First-principles data

Li6PO5Cl (space group F-43m), neutral missing lithium atom, 52 atoms/cell by evGW@r2SCAN → calculated ε(lowest unoccupied) − ε(highest occupied) 4.933 eV
VRu2Zn (space group Fm-3m), neutral missing ruthenium atom, 32-atom supercell, referenced to the pure elements by DFT-PBEsol → defect formation enthalpy ΔHf 1.8 eV
Ag2SiSe3 (space group P21/c), (010) surface, 6.9 Å film by DFT-HSE06 → calculated electronic band gap 2.4 eV
Ta2PtPd4 (space group C2/m), (001)-oriented surface, d_slab = 12.6 Å by DFT-PBEsol → density of states N(E) averaged over approximately EF ± 0.2 eV 0.553 states/eV per atom
Sb3AsTe3 (space group Pm) by r2SCAN+D3(BJ) (remark: doubtful: it includes the strain energy of another functional's geometry) → ΔEf 0.0 eV/atom
TaNiGe (space group Pnma), (010)-oriented surface, d_slab = 7.5 Å by DFT-HSE06 → calculated electronic band gap 0.0 eV
LaTl2BiSe4 (space group P2/m), As substituting for Bi, 1 in 4 by DFT-HSE06 → calculated largest energy gap near the Fermi level 1.292 eV, calculated ε(lowest unoccupied) − ε(highest occupied) 1.292 eV
SrMgPdGe2 (space group I-4m2), silver on the palladium site, substitution level 1/5 by DFT-PBEsol → density of states N(E) averaged over approximately EF ± 0.4 eV 0.317 states/eV per atom
HfTaNb2C4 (space group R3m), (11-20)-oriented surface, d_slab = 6.3 Å by DFT-r2SCAN → density of states N(E) averaged over approximately EF ± 0.2 eV 0.391 states/eV per atom
SnSi4CGe4 (space group I-4m2) by DFT-r2SCAN → density of states N(E) averaged over approximately EF ± 0.4 eV 0.131 states/eV per atom
Na4TiO4 (space group P-1), neutral H interstitial, 36-atom cell, from the pure elements by r2SCAN+D3(BJ) → defect formation enthalpy ΔHf 2.0 eV
YFBr2, neutral missing bromine atom in a sheet, 36 atoms/cell by BEEF-vdW → calculated largest energy gap near the Fermi level 3.495 eV, calculated ε(lowest unoccupied) − ε(highest occupied) 0.267 eV
Ta2WVS8 (space group Pmm2) by HSE06+D3(BJ) (remark: doubtful: it includes the strain energy of another functional's geometry) → ΔEf -1.2 eV/atom
MnAl4 (space group I4/m) by MACE-MPA-0 (machine-learned potential) → elastic tensor component C44 71.14 GPa, νH 0.218, speed of sound (longitudinal, polycrystalline) 6.688 km/s, transverse acoustic velocity vT in polycrystalline form 4.018 km/s, Debye temperature (elastic) 548.9 K
V2NbTa2C5 (space group I4/mmm), (110)-oriented surface, d_slab = 8.7 Å by optPBE-vdW (remark: doubtful: it includes the strain energy of another functional's geometry) → surface energy γ 1.5 J/m^2
Mo3S3SeTe2 (space group Cm), sheet, 1 layer by vdW-DF3-opt1 (remark: doubtful) → electron affinity χ 3.7 eV
LaZnAl (space group C2/m), (100)-oriented surface, d_slab = 7.6 Å by DFT-HSE06 → density of states N(E) averaged over approximately EF ± 0.2 eV 0.564 states/eV per atom
ZrMnGe (space group Pnma), (010) surface, 5.6 Å film by DFT-r2SCAN (remark: doubtful: it includes the strain energy of another functional's geometry) → surface energy γ 1.9 J/m^2
YFeAl4 (space group Pmma), (001) surface, 20.0 Å film by DFT-r2SCAN → surface energy γ 1.5 J/m^2
GeSiN2O (space group Pmm2), phosphorus on the nitrogen site (next to 1 Ge and 2 Si), substitution level 1/16 by DFT (LDA) (remark: doubtful: it includes the strain energy of another functional's geometry) → substitution energy 2.7 eV
Sr2Bi3 (space group C2/m), silver on the bismuth site (9-fold site), substitution level 1/15 by PET-MAD-S 1.6 (machine-learned potential) → substitution energy 0.4 eV
Na2PSe3 (space group Cmce) by WC (remark: doubtful: it includes the strain energy of another functional's geometry) → ΔEf -0.7 eV/atom
Rh2InSn, (100) surface slab, ~9 Å thick ({110} of the parent cubic lattice), outermost In replaced by Ga by DFT-PBEsol → density of states N(E) averaged over approximately EF ± 0.2 eV 0.597 states/eV per atom
Ba2Mg6Ge3 (space group P31m), neutral missing magnesium atom (10-fold site), 33 atoms/cell by DFT-r2SCAN → density of states N(E) averaged over approximately EF ± 0.4 eV 0.356 states/eV per atom
W2Al5 (space group P4/mbm) by EAM (force field) → volume per atom 19 Å³ per atom
ordered Mg0.4Zn0.6Se (space group I-4m2) by PET-MAD-S 1.6 (machine-learned potential) (remark: without LO-TO splitting) → highest optical phonon frequency at Γ 346 cm-1
K2VCl3F (space group Immm), (010) surface, 4.9 Å film by DFT-HSE06 (remark: not the ground state) → net magnetic moment μ 0.4 μB/atom
C11b Cr2Al (space group I4/mmm), beryllium on the aluminum site, with 11.1% beryllium by DFT-PBEsol → density of states N(E) averaged over approximately EF ± 0.4 eV 0.778 states/eV per atom
LaPSe (space group Pnma), (010)-oriented surface, d_slab = 11.6 Å by TASK → workfunction 4.0 eV
Ag3BrI2 (space group Cm), neutral oxygen interstitial defect, 30 atoms/cell by DFT-r2SCAN → calculated largest energy gap near the Fermi level 1.672 eV, calculated ε(lowest unoccupied) − ε(highest occupied) 1.672 eV
VSnSe4 (space group P-1) by rVV10 → density of states N(E) averaged over approximately EF ± 0.4 eV 0.685 states/eV per atom, spin polarization near the Fermi level 40.81 %, highest spin magnetic moment among all atomic sites 0.948 μ_B
Zr4NO (space group I41md), (110)-oriented surface, d_slab = 8.0 Å by DFT-r2SCAN (remark: doubtful: it includes the strain energy of another functional's geometry) → surface energy γ 2.4 J/m^2